Simulation summary

According to DFT-r2SCAN, the (110) Tm3Cu4Si4 surface (space group Immm) (remark: on (110), nearest to Si and Tm) has an Ea(NH3* dissociation, r2SCAN) of 0.86 eV, a transition-state energy ETS for dissociative adsorption of NH3 (r²SCAN) of -0.35 eV and a r²SCAN co-adsorption energy of adjacent NH3 fragments of -1.34 eV.